Computed values

| crystal | system | functional | remark | principal ⁶⁹Ga hyperfine value (smallest in size) [MHz] | principal ⁶⁹Ga hyperfine value (middle in size) [MHz] | principal ⁶⁹Ga hyperfine value (largest in size) [MHz] |
|---|---|---|---|---|---|---|
| GaN | Vac_{Ga}, charge -1, spin 1, about Cs symmetry, nucleus: Ga with 4 N at 1.86 to 1.99 Å, 3.32 Å from the atom with the most spin, mean of 2 alike | hybrid DFT (HSE06) | the isotropic part lacks core polarization | -5.11 | -5.12 | -5.64 |